Q: What does r2SCAN give for Sr$_2$Ir$_4$ZnSn$_3$ (P$\bar{4}$m2)?
A: The mean Bader effective charge Q$_B$ of Sr is 1.43 e, the mean Bader effective charge Q$_B$ of Ir is -1.19 e, the mean Bader effective charge Q$_B$ of Zn is 0.36 e and the mean Bader effective charge Q$_B$ of Sn is 0.52 e.

Q: What does r2SCAN give for Hf$_2$W$_3$Si$_4$ (P2$_1$/c)?
A: The Hf 5d PDOS at E$_F$ (states/eV/Hf atom) is 0.54, the W 5d PDOS at E$_F$ (states/eV/W atom) is 0.90 and the Si 3p PDOS at E$_F$ (states/eV/Si atom) is 0.11.

Q: What does r2SCAN+rVV10 give for AgGe$_2$TeSe$_2$ (Cmc2$_1$)?
A: The Drude plasma energy ħΩ_p is 1.90 eV, the root-mean-square Fermi velocity is 3.04 ×10⁵ m/s, the ρλ is 47.3 ×10⁻¹⁶ Ω m², the smallest intraband plasma frequency is 0.84 eV, the largest intraband plasma frequency is 2.87 eV and the product of resistivity and electron mean free path along the most favourable axis is 23.3 ×10⁻¹⁶ Ω m².

Task: estimate the r2SCAN result for GaAlN$_2$ (Pmc2$_1$).
Answer: N 2p orbital occupancy per atom 4.4 and barycentre of the filled part of the N 2p band referenced to the valence band edge E$_v$ -2.48 eV

Task: estimate the r2SCAN result for ScNiAl$_4$ (Pmma).
Answer: Sc 3d PDOS at E$_F$ (states/eV/Sc atom) 1.34, Ni 3d PDOS at E$_F$ (states/eV/Ni atom) 0.49 and Al 3p PDOS at E$_F$ (states/eV/Al atom) 0.24

Q: What does r2SCAN shifted to the HSE06 gap give for Ce2O(CN2)2 (C2/c)?
A: The direct absorption edge (α = 1 μm⁻¹) is 3.68 eV, the computed optical absorption onset relative to E$_g$ is 0.05 eV, the direct absorption edge (α = 10 μm⁻¹) is 6.24 eV, the coefficient of direct absorption for 589 nm light is 0.00 per μm and the ideal PCE at 0.5 μm absorber thickness (direct transitions only) is 0.6 %.

Q: What does r2SCAN+U give for LiMn$_2$SnO$_6$ (P1)?
A: The magnetization is 0.79 T.

Q: What does r2SCAN give for La$_6$Mg$_2$CO (Fm$\bar{3}$m)?
A: The mean Bader effective charge Q$_B$ of La is 0.92 e, the mean Bader effective charge Q$_B$ of Mg is -0.97 e, the mean Bader effective charge Q$_B$ of C is -2.10 e and the mean Bader effective charge Q$_B$ of O is -1.48 e.